## the reaction MoO2I2* → MoO2I* + I* on Mo(110) precovered with 8.9 C per nm², 1.12 nm² cell
rev-vdW-DF2 results
remark: this method missed its lab check on clean surfaces' barriers; the surface itself rearranges; the layer rearranges into a higher form than its reference, and a lower one may exist; the layer has a lower arrangement that the search missed; may include a further rebuilding of the surface; the products may have a lower form, or attract
reverse E_a relative to isolated adsorbed products: 0.19 eV

## elementary step RuO2* → RuO* + O* on C-covered Ru(0001) with 3.9 preadsorbed C atoms per nm², lateral cell area: 1.02 nm²
RPBE//rev-vdW-DF2 results
remark: the layer rearranges into a higher form than its reference, and a lower one may exist; the search may have missed a lower arrangement of the layer
reverse E_a relative to isolated adsorbed products: 0.45 eV

## the reaction CH4* → CH3* + H* on Rh(111) precovered with 7.9 CH3 per nm², 1.01 nm² cell
r2SCAN+rVV10//rev-vdW-DF2 results
remark: the same calculation in rev-vdW-DF2 missed its lab check on clean surfaces' barriers; the layer rearranges into a higher form than its reference, and a lower one may exist; the barrier may be too high, as the path starts above the reactants' lowest state; the search may have missed a lower arrangement of the layer; the slab's lower magnetic state isn't used
reverse E_a relative to isolated adsorbed products: 0.37 eV

## MoSi2(112) surface reaction MoF6* → MoF5* + F* (tetragonal structure, Si-terminated slab, 9.7 at./nm² of preadsorbed F), lateral cell area: 1.24 nm²
r2SCAN+rVV10//rev-vdW-DF2 results
remark: the same calculation in rev-vdW-DF2 missed its lab check on clean surfaces' barriers; the surface itself rearranges; the layer rearranges into a higher form than its reference, and a lower one may exist; an adsorbed state may be short-lived; it may split as it lands; the barrier may be too high, as the path starts above the reactants' lowest state; may include a further rebuilding of the surface
reverse E_a relative to isolated adsorbed products: 0.47 eV